Calculated properties

When asymmetric coincidence-site-lattice boundary Σ23 (5 -14 3)/(-5 -13 6) in bcc Mo, misoriented by 40.5°, with interstitial O (site 3 of 86, sorted from most to least stable with an ML potential, 0.66 solute atoms nm⁻²) is calculated with r2SCAN, the shortest oxygen-molybdenum distance is 2.04 Å, the Bader charge of the O solute is -1.23 e and the Voronoi volume of the oxygen solute atom is 11.5 Å³.